Calculated properties

Compound  Case  Theory  Remark  Classical hole capture barrier at charge 0 from the configuration coordinate diagram [eV]  Marcus barrier height for hole trapping at the defect with charge 0 [eV]
rutile (TiO₂)  Ag at the Ti position, net spin 0 μB at charge +1 and 1 μB at charge 0  HISS  the same atoms are lower as another defect; depends on the cell's size; the host also self-traps holes; such barriers missed their lab check, and real ones can be far lower  0.00  0.00